First-principles data

Crystal	Symmetry	Functional	Computed E<sub>g</sub> [eV]
Hf<sub>4</sub>FeSi	P4/mcc, No. 124	DFT-HSE06	0.00